Computed values

According to r2SCAN+rVV10 on r2SCAN geometries, one impact of a neutral 25 eV Ar atom on a-SiO₂ with 2.1 OSiMe3 nm⁻² and 2.1 OH nm⁻² (incident at 0° to the surface normal, trajectory 1.65 Å from H (height 1.5 Å above the top) and 0.92 Å from O (depth 1.2 Å below the top), 0 K slab, snapshot at peak projectile force) (remark: not checked against measurements; one trajectory, not a mean; a learned potential made the glass) has a potential energy (relative to the slab at rest and the projectile far away) of 6.74 eV.